{"formula": "Mg(10-10) (P63/mmc)/Dy2O3(110) (Ia-3) interface", "xc": "r²SCAN+rVV10", "minimum distance across the interface d_min [Å]": 1.99, "interfacial dipole energy [eV]": 2.34}
{"formula": "YZn(110) (Pm-3m)/La2Zr2O7(110) (Fd-3m) interface", "xc": "r²SCAN+rVV10", "minimum distance across the interface d_min [Å]": 2.12, "interfacial dipole energy [eV]": 1.37}
{"formula": "Si(111) (Fd-3m)/SrY2O4(001) (Pnma) interface", "xc": "r²SCAN+rVV10", "minimum distance across the interface d_min [Å]": 1.68}
{"formula": "TaC(100) (Fm-3m)/YScO3(001) (Pnma) interface", "xc": "r²SCAN+rVV10", "minimum distance across the interface d_min [Å]": 2.03, "interfacial dipole energy [eV]": 0.66}
{"formula": "SrPd5(10-10) (P6/mmm)/GaN(110) (F-43m) interface", "xc": "r²SCAN+rVV10", "minimum distance across the interface d_min [Å]": 2.06, "interfacial dipole energy [eV]": 0.30}
{"formula": "Pt2B(0001) (P63/mmc)/LaAlO3(11-20) (R-3c) interface", "xc": "r²SCAN+rVV10", "minimum distance across the interface d_min [Å]": 2.07, "interfacial dipole energy [eV]": 1.29}
{"formula": "TiC(100) (Fm-3m)/In4Sn3O12(01-1) (P-1) interface", "xc": "r²SCAN+rVV10", "minimum distance across the interface d_min [Å]": 1.41, "interfacial dipole energy [eV]": -0.35}
{"formula": "Pm-3m FeNi3(100) on P2/c InNbO4(010)", "xc": "r²SCAN+rVV10", "minimum distance across the interface d_min [Å]": 1.94, "interfacial dipole energy [eV]": 0.56}
{"formula": "Cmcm ZrSi2(001) on P-3m1 BaMg2As2(10-11)", "xc": "r²SCAN+rVV10", "minimum distance across the interface d_min [Å]": 2.64, "interfacial dipole energy [eV]": 1.00}
{"formula": "I41/a SrMoO4(001) on R-3c LaAlO3(01-12)", "xc": "r²SCAN+rVV10", "minimum distance across the interface d_min [Å]": 2.38}
{"formula": "V3B2(100) (P4/mbm)/LuNbO4(110) (C2/c) interface", "xc": "r²SCAN+rVV10", "minimum distance across the interface d_min [Å]": 1.89, "interfacial dipole energy [eV]": 1.58}
{"formula": "P63/mmc Ru(0001) on P42/mnm MgTa2O6(101)", "xc": "r²SCAN+rVV10", "minimum distance across the interface d_min [Å]": 2.06, "interfacial dipole energy [eV]": 0.83}
{"formula": "Fe4N(100) (Pm-3m)/Ba3GeO(010) (Pnma) interface", "xc": "r²SCAN+rVV10", "minimum distance across the interface d_min [Å]": 1.91, "interfacial dipole energy [eV]": 1.93}
{"formula": "Cr(111) (Im-3m)/GeSb2Te4(0001) (R-3m) interface", "xc": "r²SCAN+rVV10", "minimum distance across the interface d_min [Å]": 2.71, "interfacial dipole energy [eV]": -0.62}
{"formula": "Co2MnSi(111) (Fm-3m)/SmSI(0001) (R-3m) interface", "xc": "r²SCAN+rVV10", "minimum distance across the interface d_min [Å]": 3.36}
{"formula": "HfIr3(111) (Pm-3m)/SrSb2O6(11-20) (P-31m) interface", "xc": "r²SCAN+rVV10", "minimum distance across the interface d_min [Å]": 2.04, "interfacial dipole energy [eV]": 0.37}
{"formula": "Pmmn Cu3Sn(100) on Pnma ScAlO3(001)", "xc": "r²SCAN+rVV10", "minimum distance across the interface d_min [Å]": 2.02, "interfacial dipole energy [eV]": 0.46}
{"formula": "Bi3Se4(0001) (R-3m)/Xe(111) (Fm-3m) interface", "xc": "r²SCAN+rVV10", "minimum distance across the interface d_min [Å]": 4.25, "interfacial dipole energy [eV]": 0.14}
{"formula": "Ru(0001) (P63/mmc)/Sr3P2O8(0001) (R-3m) interface", "xc": "r²SCAN+rVV10", "minimum distance across the interface d_min [Å]": 2.86, "interfacial dipole energy [eV]": 2.81}
{"formula": "I4/mcm CuAl2(110) on C2/m As2Te3(100)", "xc": "r²SCAN+rVV10", "minimum distance across the interface d_min [Å]": 2.44, "interfacial dipole energy [eV]": 0.10}
{"formula": "NbP(103) (I41md)/MgTiO3(10-14) (R-3) interface", "xc": "r²SCAN+rVV10", "minimum distance across the interface d_min [Å]": 2.07, "interfacial dipole energy [eV]": 0.86}
{"formula": "MoO2(100) (P42/mnm)/CaGa4O7(100) (C2/c) interface", "xc": "r²SCAN+rVV10", "minimum distance across the interface d_min [Å]": 1.83, "interfacial dipole energy [eV]": 1.57}
{"formula": "Ta5Si3(211) (I4/mcm)/YOF(0001) (R-3m) interface", "xc": "r²SCAN+rVV10", "minimum distance across the interface d_min [Å]": 2.05, "interfacial dipole energy [eV]": 1.27}
{"formula": "Pm-3m YMg(100) on Fm-3m LiBr(100)", "xc": "r²SCAN+rVV10", "minimum distance across the interface d_min [Å]": 2.88, "interfacial dipole energy [eV]": 0.27}
{"formula": "YNi2(100) (Fd-3m)/Sr3SiO5(100) (P4/ncc) interface", "xc": "r²SCAN+rVV10", "minimum distance across the interface d_min [Å]": 2.13, "interfacial dipole energy [eV]": 3.29}
{"formula": "Hf3Te2(001) (I4/mmm)/MgO(100) (Fm-3m) interface", "xc": "r²SCAN+rVV10", "minimum distance across the interface d_min [Å]": 3.31, "interfacial dipole energy [eV]": -0.05}
{"formula": "NdSb(100) (Fm-3m)/AlInN2(010) (Pmc21) [wurtzite (10-10)] interface", "xc": "r²SCAN+rVV10", "minimum distance across the interface d_min [Å]": 2.17, "interfacial dipole energy [eV]": -0.21}
{"formula": "Ti2AlN(0001) (P63/mmc)/Sb2S3(101) (Pnma) interface", "xc": "r²SCAN+rVV10", "minimum distance across the interface d_min [Å]": 2.29, "interfacial dipole energy [eV]": -0.63}
{"formula": "ScRh3(111) (Pm-3m)/GaPO4(0001) (P3121) interface", "xc": "r²SCAN+rVV10", "minimum distance across the interface d_min [Å]": 2.07, "interfacial dipole energy [eV]": -0.54}
{"formula": "P6422 TaSi2(10-10) on P212121 KAs(001)", "xc": "r²SCAN+rVV10", "minimum distance across the interface d_min [Å]": 2.55, "interfacial dipole energy [eV]": 2.74}
{"formula": "Th(110) (Fm-3m)/InGaSb2(112) (P-4m2) [zincblende (110)] interface", "xc": "r²SCAN+rVV10", "minimum distance across the interface d_min [Å]": 2.90, "interfacial dipole energy [eV]": -1.20}
{"formula": "Nb(110) (Im-3m)/C(110) (Fd-3m) interface", "xc": "r²SCAN+rVV10", "minimum distance across the interface d_min [Å]": 2.06}